First-principles data

Crystal, Space group, Theory, Result
Li6Ho(BO3)3, P21/c, DFT-r2SCAN, nearest neighbours (B–O) 1.35 Å; nearest neighbours (Li–O) 1.84 Å; nearest neighbours (Ho–O) 2.27 Å
Sn2GaCa, P4/mmm, DFT-r2SCAN, mean Bader basin volume (Ca) 14.0 Å³; mean Bader basin volume (Ga) 24.4 Å³; mean Bader basin volume (Sn) 29.9 Å³
Dy2Cu(SO4)2(TeO3)2, P-1, DFT-r2SCAN, hole mass (at 11° from b) 47 m_e
InAu2Sc, Fm-3m, DFT-r2SCAN, permittivity at 633 nm (ε1) -9.9; permittivity at 633 nm (ε2) 15
ZrGdSb, I4/mmm, r2SCAN+rVV10, unscreened plasma energy of free electrons 3.44 eV; least unscreened plasma energy over polarisations 2.17 eV; lowest plasmon 15.98 eV; sunlight absorbed by an opaque piece 50 %; daylight through a 10 nm film 35 %; width of hyperbolic range 0.00 eV
AgZrO(AsO4), C2/c, DFT-r2SCAN, electron density of states mass 0.49 m_e; effective density of conduction states at 300 K 8.6e+18 per cm³; distance to the next conduction band 0.89 eV; hole mass 9.8 m_e; hole density of states mass 10 m_e; effective density of valence states at 300 K 8e+20 per cm³
CuIrF6, P-1, DFT-r2SCAN, site moments (Cu) 0.75 μB; site moments (Ir) 0.53 μB
Ti2Ru3Sb2, R3m, DFT-r2SCAN, distance to the next valence band 0.00 eV
Ni7Sr2, R-3m, DFT-r2SCAN, magnetisation 0.25 T; spin polarisation at Fermi level -56 %
IrLiB, Fddd, DFT-r2SCAN, field gradient Vzz (Li) 0.27 ×10²¹ V/m²; field gradient's asymmetry (Li) 0.20; quadrupole coupling size (Li) 0.259 MHz; highest NQR line (Li) 0.130 MHz; field gradient Vzz (B) -1.21 ×10²¹ V/m²; field gradient's asymmetry (B) 0.95
C4H12B10O4, P-1, r2SCAN+rVV10 shifted to the HSE06 gap, refractive index at 589 nm (at 44° from c) 1.68; refractive index at 589 nm (at 56° from c) 1.74; refractive index at 589 nm (at 23° from b) 1.79
Sc2Te3, P-1, r2SCAN+rVV10, elastic constant (C24) 0.7 GPa; elastic constant (C25) -1.7 GPa; elastic constant (C26) -0.5 GPa; elastic constant (C34) 0.1 GPa; elastic constant (C35) -0.1 GPa; elastic constant (C36) -0.1 GPa
Eu2Ba2Sb2O, I4/mmm, r2SCAN+rVV10, reflectance (450 nm) 35 %; reflectance (550 nm) 32 %; reflectance (633 nm) 28 %; reflectance (650 nm) 27 %
AlAu3Ag, P21/c, DFT-r2SCAN, mean Bader basin volume (Ag) 16.7 Å³; mean Bader basin volume (Au) 21.9 Å³; mean Bader basin volume (Al) 6.6 Å³
YGa2Al2, I4/mmm, DFT-r2SCAN, "electrons per atom (filled shells, Al 3p) 2.0; band centre from the Fermi level (filled shells, Al 3p) -4.55 eV"
Ca2MnCr2O8·2H2O, P-1, r2SCAN+U, volume 10.7 Å³ per atom